| crystal | space group | theory | hole eff. mass (directional harmonic avg.) [mₑ] |
|---|---|---|---|
| MgCdZnHgS₄ | Pmm2, no. 25 | PBEsol+D3(BJ) | 0.388 |